Simulation summary

crystal, symmetry, system, theory, result, experimental value
CoNiAl2, P4/mmm, -2.4% biaxial strain in the (110) plane, PBE, unit-cell parameter a 4.098 angstrom; c lattice constant 2.818 angstrom; calculated density 6.032 g/cm^3; mean nearest-neighbour distance 2.487 angstrom; minimum first-shell distance around Co 2.487 angstrom; largest Co–ligand distance in the first coordination shell 2.487 angstrom, -
body-centered cubic Ta, -, -, PBEsol, unit-cell parameter a 3.283 angstrom; calculated density 16.98 g/cm^3; mean nearest-neighbour distance 2.844 angstrom; minimum distance from Ta to any other atom 2.844 angstrom, "a = 3.3 Å (bcc, bulk), density 16.68 g/cm³ (298 K, from structural data)"
tetragonal CsPbI2Br, "P4/mmm, #123", external pressure of 2 GPa, PBEsol, unit-cell parameter a 6.093 angstrom; c lattice constant 5.678 angstrom; calculated density 5.307 g/cm^3; mean nearest-neighbour distance 3.187 angstrom; minimum first-shell distance around Pb 2.839 angstrom; largest Pb–ligand distance in the first coordination shell 3.047 angstrom, -
SrPdGa3, Cmcm, +3% uniaxial strain along [100], r2SCAN, unit-cell parameter a 6.622 angstrom; lattice constant b 10.36 angstrom; c lattice constant 5.947 angstrom; calculated density 6.567 g/cm^3; mean nearest-neighbour distance 2.676 angstrom; minimum first-shell distance around Pd 2.526 angstrom, -
rhombohedral Mg2Cd2HgS5, "R3m, #160", -, PBEsol, unit-cell parameter a 4.087 angstrom; c lattice constant 49.81 angstrom; calculated density 4.385 g/cm^3; mean nearest-neighbour distance 2.485 angstrom; minimum first-shell distance around S 2.443 angstrom; largest S–ligand distance in the first coordination shell 2.539 angstrom, -
NiCu3, Pmmm, -3.6% biaxial strain in the (001) plane, PBE, unit-cell parameter a 2.458 angstrom; lattice constant b 3.448 angstrom; c lattice constant 5.313 angstrom; calculated density 9.193 g/cm^3; mean nearest-neighbour distance 2.458 angstrom; minimum first-shell distance around Cu 2.458 angstrom, -
Ni3Al4, C2/m, -1.6% uniaxial strain along [100], PBEsol, unit-cell parameter a 11.06 angstrom; lattice constant b 3.848 angstrom; c lattice constant 4.819 angstrom; calculated density 4.831 g/cm^3; mean nearest-neighbour distance 2.388 angstrom; minimum first-shell distance around Ni 2.362 angstrom, -
Sm2Fe2MoGe4, P21/c, -, PBE, unit-cell parameter a 6.980 angstrom; lattice constant b 6.999 angstrom; c lattice constant 7.002 angstrom; β (conventional cell) 110.6 °, -
trigonal Ga2TeSe, "P3m1, #156", (0001) plane strained biaxially by +1.6%, r2SCAN+D3(BJ), unit-cell parameter a 3.983 angstrom; c lattice constant 32.61 angstrom; calculated density 5.131 g/cm^3; mean nearest-neighbour distance 2.506 angstrom; minimum first-shell distance around Ga 2.419 angstrom; largest Ga–ligand distance in the first coordination shell 2.641 angstrom, -
trigonal Ga2InAlP4, "P3m1, #156", "P3m1-type order, 40% pairs of dissimilar atoms", PBEsol, unit-cell parameter a 3.915 angstrom; c lattice constant 12.93 angstrom; calculated density 3.920 g/cm^3; mean nearest-neighbour distance 2.381 angstrom, -
Zr2TlC MAX phase, -, (11-20) plane strained biaxially by -3%, PBEsol, unit-cell parameter a 3.280 angstrom; c lattice constant 14.42 angstrom; calculated density 9.630 g/cm^3; mean nearest-neighbour distance 2.443 angstrom; minimum first-shell distance around C 2.234 angstrom; largest C–ligand distance in the first coordination shell 2.282 angstrom, "unstrained Zr2TlC (M2AX (211 MAX phase), P63/mmc): a = 3.36, c = 14.78 Å, density 9.17 g/cm³ (theoretical density from lattice parameters)"
LuTiAl2O6, P4/mmm, at 6 GPa, PBEsol, unit-cell parameter a 3.609 angstrom; c lattice constant 7.187 angstrom; calculated density 6.614 g/cm^3; mean nearest-neighbour distance 1.943 angstrom; average nearest-neighbor distance at the 12-coordinate Ti site 2.535 angstrom, -
tetragonal SnSi4Ge5, "I-4, #82", -1% axial strain in the [001] direction, r2SCAN, unit-cell parameter a 8.953 angstrom; c lattice constant 5.599 angstrom; calculated density 4.397 g/cm^3; mean nearest-neighbour distance 2.420 angstrom; minimum first-shell distance around Si 2.396 angstrom; largest Si–ligand distance in the first coordination shell 2.417 angstrom, -
orthorhombic La2PtSi6, "Amm2, #38", (001) plane strained biaxially by -2.4%, PBEsol, unit-cell parameter a 3.993 angstrom; lattice constant b 3.889 angstrom; c lattice constant 22.40 angstrom; calculated density 6.123 g/cm^3; mean nearest-neighbour distance 2.510 angstrom; minimum first-shell distance around La 3.016 angstrom, -
InSe, -, 2D form, PBE, unit-cell parameter a 4.069 angstrom; mean nearest-neighbour distance 2.675 angstrom; thickness between the outermost atoms 5.375 angstrom; minimum first-shell distance around Se 2.675 angstrom; largest Se–ligand distance in the first coordination shell 2.675 angstrom, -
orthorhombic NbWO4, "Cmmm, #65", -, PBEsol, unit-cell parameter a 6.982 angstrom; lattice constant b 7.042 angstrom; c lattice constant 2.766 angstrom; calculated density 8.322 g/cm^3; mean nearest-neighbour distance 1.992 angstrom, -